DFT results

DFT-HSE06 run on InAl3Sb4 (I-42m) finished: computed band gap = 1.58 eV
DFT-r2SCAN run on tetragonal MgCdZn2S4 (#111), (001)-plane biaxial strain: -1% finished: computed band gap = 2.59 eV
DFT-HSE06 run on orthorhombic Hf5Au (#65) finished: computed band gap = 0.00 eV
M05 run on monoclinic Ba2ZnO2Cl2 (#12) finished: computed band gap = 6.67 eV
evGW0@r2SCAN run on CuSeO3 (P-1) (remark: not the ground state) finished: computed band gap = 3.80 eV [observed: CuSeO3 (phase not stated): band gap 3.9 eV]
DFT (LDA) run on tetragonal ordered Si1.5Ge0.5C (#119), (100)-plane biaxial strain: +1.5% finished: computed band gap = 0.00 eV
HSE12s+SOC run on tetragonal Cs2K2OAt2 (#139) finished: computed band gap = 2.40 eV
DFT (LDA) run on NaCl-type SnSe, uniaxial strain ∥ [110]: +2.4%, transverse dimensions constant finished: computed band gap = 0.00 eV [observed: unstrained SnSe (orthorhombic distorted rock salt): band gap 0.9 eV (300 K, indirect)]
DFT-PBEsol run on Lu2Se3 (R-3c) finished: computed band gap = 1.80 eV
PBEsol+D3 run on orthorhombic CdHg2ZnTe4 (#25) finished: computed band gap = 0.19 eV
CAM-B3LYP run on cubic CaF2 (#225), +1.5% uniaxial strain parallel to [110] finished: computed band gap = 12.55 eV [observed: unstrained CaF2 (Fm-3m): band gap 11.8 eV]
PBEsol+D3 run on monoclinic P2Te3 (#12) finished: computed band gap = 0.00 eV
vdW-DF-C09 run on YGaAl2N4 (Cm) finished: computed band gap = 2.15 eV
GW (G₀W₀@r2SCAN) run on Ag2ZnSnS4 (I-42m), +0.5% biaxial strain in the (001) plane finished: computed band gap = 1.34 eV
DFT-HSE06 run on tetragonal ReSn4 (#139) finished: computed band gap = 0.00 eV
r2SCAN-L run on Ag2ScGaSSe3 (P1) finished: computed band gap = 1.70 eV